Crystal; Symmetry; Method; Remark; Net moment [μB/atom]
TiW7; Im-3m; r²SCAN; -; 0.00
monoclinic Sr3Al2O6 (tristrontium aluminate); C2/c; HSE06; -; 0.00
Ga2Ge2S5; Pna21; r²SCAN; -; 0.00
rhombohedral Ba2NiTeO6; R-3m; r²SCAN; -; 0.00
HfNi4P2; P42/mnm; r²SCAN; -; 0.00
orthorhombic Ba3Ag3Au2; Cmcm; r²SCAN; -; 0.00
Al2SiO5; Pnnm; r2SCAN+rVV10; -; 0.00
rhombohedral ErCuO2; R-3m; HSE06; 4f moments left out; 0.00
Nb2Se; C2/m; r²SCAN; -; 0.00
mullite-type Bi2Al4O9; -; r2SCAN+rVV10; -; 0.00
tetragonal Sc4MgIn3; I4/mmm; r2SCAN+rVV10; -; 0.00
indium(III) antimonide-I; -; r²SCAN; -; 0.00